First-principles data

| Compound | Case | Theory | Remark | Activation energy from the adsorbed state [eV] | Transition-state energy relative to the separated reactants [eV] | Activation energy of the reverse reaction [eV] | Overall forward barrier (maximum energy rise between any two states in reaction order) [eV] |
|---|---|---|---|---|---|---|---|
| amorphous SiO2 with a surface F coverage of 4.1 nm⁻² | etch step (*O)3SiF + ClF3(g) → (*O)2SiF2 + *OClF2 (ClF3 breaking the Si-O back bond), reacting Si: initial d(Si-F) = 1.56 Å, d(Si-O) = 1.61, 1.62, 1.64 Å, 1.64 Å bond broken, 1.45 nm² supercell | rev-vdW-DF2//r2SCAN+rVV10 | r2SCAN+rVV10 missed its lab check on barriers; a lower path may exist; one patch of a glass that a learned potential made; one site of one small amorphous model; the surface is metastable, as it has a lower form | 0.71 | 0.28 | 1.50 | 0.71 |